## Al$_{3}$As$_{4}$In (space group P$\bar{4}$3m, no. 215), Co atom occupying an In lattice site, ordered phase of the alloy
HSE results
distance from the Co atom to its nearest neighbour, As (charge 0): 2.44 Å
displacement of the Co atom from the lattice site (charge 0): 0.01 Å
distance from the Co atom to its nearest neighbour, As (charge -1): 2.44 Å
displacement of the Co atom from the lattice site (charge -1): 0.01 Å